At the rev-vdW-DF2 level, the reaction BH2* → BH* + H* on Ru(10-15) (remark: not checked against measurements) shows a reaction energy (each species adsorbed separately) of -0.20 eV.
According to r²SCAN+rVV10//rev-vdW-DF2, the dissociation of adsorbed SiH3 into adsorbed SiH2 and adsorbed H on the Si-terminated (021) surface of C49-TiSi2 (indexed with a < c < b) (remark: not checked against measurements) has a reaction energy (each species adsorbed separately) of -0.17 eV.
At the rev-vdW-DF2 level, the surface reaction SiFCH3(ad) → CH3(ad) + SiF(ad) on Si-terminated MoSi2(10-11) (hexagonal phase) (remark: not checked against measurements) shows a reaction energy (each species adsorbed separately) of -0.11 eV.
At the r²SCAN+rVV10//rev-vdW-DF2 level, CHCHCCCH* → CHCHC* + CHC* on Co/Si-terminated CoSi(100) (remark: not checked against measurements; the slab's lower magnetic state isn't used) shows a reaction energy (each species adsorbed separately) of 0.73 eV.
According to RPBE//r²SCAN+rVV10, the reaction O-Ru(C5H5)* + HCOOH → O-Ru(O2CH)* + CpH (co-reactant's ligand exchange; following O-H* + RuCp2 → O-Ru(C5H5)* + CpH; the grafted Ru is bonded to one O and one OH of the surface) on hydroxylated α-cristobalite SiO2(101) with 4.9 single silanols per nm² (1.63 nm² surface cell) (remark: not checked against measurements; other bonds change too) has a reaction energy (from the separated reactants to the separated products) of 1.78 eV.
At the optB88-vdW//rev-vdW-DF2 level, the reaction Al(CH3)3Cl* + TiCpCl2* → Ti(CH3)CpCl2* + Al(CH3)2Cl* on Al-terminated γ-TiAl(110) (remark: this method puts whole depositions too far uphill) shows a reaction energy (each species adsorbed separately) of 0.16 eV.
According to r²SCAN+rVV10//rev-vdW-DF2, Ru(PF3)4(ads) → Ru(PF3)3(ads) + PF3(ads) on RuAl(100) with Al termination (remark: this method puts whole depositions too far uphill; an adsorbate has partly split) has a reaction energy (each species adsorbed separately) of -1.96 eV.
At the optB88-vdW//rev-vdW-DF2 level, the reaction SiN(CH3)2* → N(CH3)2* + Si* on Si-terminated MnP-type RhSi(011) (axes b < a < c) (remark: not checked against measurements) shows a reaction energy (each species adsorbed separately) of -0.10 eV.
According to optB88-vdW//r²SCAN+rVV10, the reaction [C8H20NSi]* + Hf(NMe2)4 → NMe2* + [C8H20NSi]Hf(NMe2)3* (Hf(NMe2)4 = tetrakis(dimethylamido)hafnium) at a full inhibitor layer of butyl(dimethylamino)dimethylsilane (bound by SiMe2(nBu)(NMe2) → SiC8H20N* + ½ H2; 2.0 per nm²), less one molecule per cell, on pristine W(110) (1.48 nm² supercell) (remark: not checked against measurements) has a reaction energy (from the separated reactants to the adsorbed products) of -0.41 eV.
According to RPBE//r²SCAN+rVV10, the reaction O-AlMeCl* + H2O → O-AlCl(OH)* + CH4 (co-reactant's ligand exchange; following O-H* + AlMe2Cl → O-AlMeCl* + CH4; the grafted Al is bonded to one O and one OH of the surface) on amorphous InGaZnO4 with 6.9 OH per nm² (1.16 nm² cell) (remark: not checked against measurements; one patch of a glass that a learned potential made; other bonds change too) has a reaction energy (from the separated reactants to the separated products) of -1.27 eV, a reaction energy (from the separated reactants to the adsorbed products, before desorption) of -1.13 eV and a desorption energy of the gaseous product of -0.14 eV.
According to rev-vdW-DF2//r²SCAN+rVV10, the reaction MoCl5 → MoCl5* (between the inhibitors) at a full inhibitor layer of butylamine (bound by BuNH2 → C4H10N* + ½ H2; 5.9 per nm²) on pristine Mo(110) (1.54 nm² supercell) (remark: not checked against measurements; the inhibitors move aside, over an unknown barrier) has a reaction energy (from the separated reactants to the adsorbed products) of -2.98 eV.
At the optB88-vdW//rev-vdW-DF2 level, the reaction Rh(C2H4)2(acac)* → Rh(C2H4)(acac)* + C2H4* on Rh(211) (acac: acetylacetonate) (remark: this method puts whole depositions too far uphill) shows a reaction energy (each species adsorbed separately) of -1.40 eV.